First-principles data

Task: estimate the DD-RSH-CAM with spin-orbit coupling result for LiNa5Sb2 (#59).
Answer: calculated bandgap 1.28 eV

Task: estimate the HSE06 result for RhPSe (Pca21).
Answer: calculated bandgap 1.75 eV

Task: estimate the r2SCANh result for TaBaLiSe4 (#82).
Answer: calculated bandgap 2.41 eV

Q: What does HSE06 give for CaAl2F8 (C222)?
A: The calculated bandgap is 9.01 eV.

Q: What does r²SCAN give for Al2TiSi (#119)?
A: The calculated bandgap is 0.00 eV.

Q: What does r2SCANh give for ScLiO2 (#166)?
A: The calculated bandgap is 5.39 eV.

Task: estimate the r2SCAN+U result for Fe2SrTeF4 (#5).
Answer: calculated bandgap 1.70 eV

Q: What does an optimally tuned hybrid with spin-orbit coupling give for CdSiN2 (#33)?
A: The calculated bandgap is 3.18 eV.

Task: estimate the HSE06 result for Hg5Cs2Br2Cl10 (#12).
Answer: calculated bandgap 3.25 eV

Task: estimate the HSE06 result for Hf4TaNb3O18 (P1).
Answer: calculated bandgap 3.96 eV

Q: What does HSE06 give for LuTlF4 (#26)?
A: The calculated bandgap is 4.56 eV.

Task: estimate the HSE06 result for PmHO (#166) (remark: 4f levels left out).
Answer: calculated bandgap 3.94 eV

Task: estimate the HSE06 result for Mg3Sr3P4 (#36).
Answer: calculated bandgap 2.00 eV

Task: estimate the HSE06 result for Ca2AsN3 (#36).
Answer: calculated bandgap 3.98 eV

Task: estimate the DD-r2SCANH with spin-orbit coupling result for triclinic CaGe2O5.
Answer: calculated bandgap 6.11 eV

Task: estimate the r2SCAN+U result for Ni7In2Si8O26 (P1).
Answer: calculated bandgap 3.66 eV

Task: estimate the r²SCAN result for BaPd2Ag2In (Cmmm).
Answer: calculated bandgap 0.00 eV

Task: estimate the r²SCAN result for La13Mn2Cu2Ag2 (Immm).
Answer: calculated bandgap 0.00 eV

Q: What does HSE06 give for Rb3Au3Bi2 (R-3m)?
A: The calculated bandgap is 1.36 eV.

Q: What does HSE06 give for CsK2RhF6 (R3m)?
A: The calculated bandgap is 4.67 eV.

Q: What does DD-RSH-CAM with spin-orbit coupling give for Al2ZnS4 (#121)?
A: The calculated bandgap is 4.74 eV.
When Al2ZnS4 (layered hexagonal) is measured, the band gap is 4.36 eV.

Q: What does HSE06 give for Cu3CaO4 (#65)?
A: The calculated bandgap is 2.90 eV.

Q: What does HSE06 give for AlSrSiN3 (#4)?
A: The calculated bandgap is 4.61 eV.

Q: What does HSE06 give for TaAl2O5F (#31)?
A: The calculated bandgap is 4.89 eV.